First-principles data

Calculations on monoclinic LiBiO$_{2}$(OH)$_{2}$ [#14] with HSE06 yield a calculated least direct gap of 2.30 eV. With r²SCAN, we obtain for Sc4Pt5 [P4/m] a density of 11.71 g/cm³, a cohesive energy of 6.07 eV/atom and a states at Fermi level of 0.494 per eV per atom. With r²SCAN, we obtain for orthorhombic RbLaSiO$_{4}$ [#62] a magnetic moment of 0.00 μB/atom. Calculations on tetragonal Be$_{2}$Si$_{2}$C$_{3}$ [#115] with SCAN yield a density of 2.99 g/cm³. With r2SCAN+rVV10, we obtain for monoclinic LiNi$_{4}$CoO$_{6}$ [#12] a largest atomic moment of 1.58 μB, a magnetisation of 0.00 T and a lead of parallel spins over the best other order of -122 meV per magnetic atom. Calculations on orthorhombic LiCa$_{2}$CeSeS$_{3}$ [#62] with r²SCAN (remark: the magnetic order is undecided) yield a magnetic moment of 0.00 μB/atom. With r²SCAN, we obtain for the (110) surface of monoclinic Zn$_{3}$Ti$_{2}$GeN$_{6}$ [#8] (remark: may be polar) a surface energy of 1.82 J/m2. With HSE06, we obtain for trigonal strontium gallium germanate [#150] a calculated least direct gap of 4.70 eV and a calculated band gap with spin-orbit coupling of 4.52 eV. Calculations on the (0001) surface of hexagonal Ti$_{8}$Ta$_{4}$Sn$_{5}$C$_{8}$ [#187] (slab: large) with RPBE yield an adsorption energy of H by RPBE of 0.30 eV. With r²SCAN, we obtain for the (10-11) surface of rhombohedral Zr$_{6}$SiBr$_{12}$ [#148] an adsorption energy of whole H2 in r2SCAN of -0.20 eV. With learned potential, on a structure that it relaxed and DFT didn't, we obtain for the (100) surface of tetragonal Ni$_{5}$BeGa$_{2}$B$_{2}$ [#127] (slab: large) an adsorption energy of H by a learned potential, on a structure that it relaxed and DFT didn't of -0.60 eV, an adsorption energy of CO by a learned potential, on a structure that it relaxed and DFT didn't of -1.22 eV and an adsorption energy of H less that of CO by a learned potential, on a structure that it relaxed and DFT didn't of 0.62 eV. With r2SCAN+rVV10, we obtain for Ag2Al2Sn3GeS8 [P21] a volume of 22.8 Å³/atom. Calculations on monoclinic CuHgBeAlTe$_{4}$ [#7] with HSE06 yield a calculated least direct gap of 1.86 eV and a calculated band gap with spin-orbit coupling of 1.58 eV. Calculations on Ni2 O14 Re2 Sn1 Te1 [P3, trigonal] with r2SCAN+U+rVV10 yield a shear modulus of 35 GPa and a Young's modulus of 89 GPa. With r²SCAN, we obtain for hexagonal Zr$_{3}$Fe$_{5}$Al [#193] a formation energy of -0.27 eV/atom. With r²SCAN, we obtain for orthorhombic Sr$_{5}$Cr$_{2}$O$_{7}$ [#71] a magnetic moment of 0.00 μB/atom. With HSE06, we obtain for tetragonal CsLaY$_{2}$F$_{10}$ [#139] a calculated least direct gap of 9.30 eV. With HSE06, we obtain for orthorhombic RaAg$_{2}$SiS$_{4}$ [#40] a magnetic moment of 0.00 μB/atom. With r2SCAN+rVV10, we obtain for rhombohedral Sc$_{5}$Zr$_{3}$N$_{8}$ [#166] an elongation of the equilibrium shape of 1, a flatness of the equilibrium shape of 1, a share of the equilibrium shape on its main form of face of 100 %, a mean surface energy of the equilibrium shape of 1.76 J/m², a formation energy of a 5 nm particle of -2.022 eV per atom and a sphericity of the equilibrium shape of 0.81. Calculations on LiTiCoGe [F-43m] with r²SCAN yield a volume of 12.1 Å³/atom. With r2SCAN+rVV10, we obtain for chalcopyrite cadmium silicon arsenide a density of 5.09 g/cm³, an energy above competing phases of -49 meV/atom and a cohesive energy of 3.26 eV/atom. In experiments on it, the density is 5.12 g/cm³ (chalcopyrite, from lattice constants). With HSE06, we obtain for monoclinic LiBaLaWO$_{6}$ [#7] a calculated least direct gap of 4.72 eV, a density of 7.11 g/cm³ and an energy above competing phases of 23 meV/atom. With r²SCAN, we obtain for a neutral missing O atom in rhombohedral MoTeO$_{6}$ [#148] (O-rich) a formation energy of 1.38 eV. With r2SCAN+rVV10, we obtain for In2Se3 [Fddd] a shear modulus of 26 GPa and a Young's modulus of 65 GPa.